Crystal	Space group	System	Theory	Remark	Theoretical band gap [eV]	experiment
K2CuAuCl6	I4/mmm	+1.5% biaxial strain in the (001) plane, other dimensions held	r2SCAN	-	0.30	-
Ir4SiGe	Pmn21	strained +5.4% in shear between [100] and [001]	HSE06	-	0.00	-
Zr2V2B3	C2/m	(010) plane strained biaxially by -1%	PBEsol+DMFT	-	0.00	-
NaRuBi2O6	R3	-	TASK	-	0.00	-
AgAu4InSn2	Pmm2	-	SG4	-	0.00	-
ThRhP	F-43m	-	HSE06	-	1.30	-
In4BiSe3	I4/mmm	lattice parameters set to In4BiTe3 values	HSE06	-	0.00	-
zinc-blende GaN	-	[110] axis strained uniaxially by -0.8%	LDA	-	1.70	unstrained GaN (zincblende, F-43m): band gap = 3.3 eV (0 K)
EuMg2Ag4	I4/mmm	-	BEEF-vdW	-	0.00	-
Zr3SnSi	Cmmm	-	vdW-DF-cx	-	0.00	-
MnPdNi	C2/m	under an applied pressure of 7.5 GPa	PBEsol	-	0.00	-
CaGeTe2	P4/mmm	-	r2SCAN	doubtful	0.78	-
C2H6ISb	Pbca	-	r²SCAN+D3(BJ)	-	2.77	-
Nb2TiTaC4	P3m1	-	HSE06	-	0.00	-
Sc5Sb4Se	I4/m	uniaxial [100] strain of +1.5%, laterally clamped	PBEsol	-	0.00	-
Na2OsCl6	R-3	(0001) plane strained biaxially by -0.5%	HSE06	doubtful	1.49	-